Simulation summary

According to r²SCAN+rVV10, Pt(CH5N)2(C5H6ON3)2·4H2O (space group P-1) has a density of 2.06 g/cm³, an energy above competing phases of 111 meV/atom and a cohesive energy of 4.33 eV/atom.
At the r²SCAN+rVV10 level, Li₂Mo₃S₄ (space group #1) shows a density of 4.88 g/cm³, an energy above competing phases of -19 meV/atom and a cohesive energy of 4.81 eV/atom.
At the r2SCAN meta-GGA level, BaZn₂O₃ (space group #71) shows a density of 6.57 g/cm³, an energy above competing phases of 23 meV/atom and a cohesive energy of 4.26 eV/atom.
At the r2SCAN meta-GGA level, K2NiF4-type Ca2SiO4 (space group I4/mmm) shows a density of 3.86 g/cm³, an energy above competing phases of 153 meV/atom and a cohesive energy of 6.06 eV/atom. When Ca2SiO4 (β (larnite), P21/c) is measured, the density is 3.326 g/cm³ (single crystal, single-crystal diffraction).
At the r²SCAN+rVV10 level, Hg₂Nb₂O₇ pyrochlore shows a density of 8.14 g/cm³, an energy above competing phases of -18 meV/atom and a cohesive energy of 5.23 eV/atom.
According to r2SCAN meta-GGA, Zr₅BN₄ (space group #12) has a density of 6.92 g/cm³, an energy above competing phases of 32 meV/atom, a cohesive energy of 7.08 eV/atom and a states at Fermi level of 0.25 per eV per atom.
According to r2SCAN meta-GGA, Fe2GaO6 (space group P321) has a density of 5.53 g/cm³, an energy above competing phases of 148 meV/atom, a cohesive energy of 4.63 eV/atom and a states at Fermi level of 0.08 per eV per atom.
According to r2SCAN meta-GGA, Mn3Al2B2 (space group Cmmm) (no spin) has a density of 5.84 g/cm³, a cohesive energy of 4.39 eV/atom and a states at Fermi level of 0.761 per eV per atom.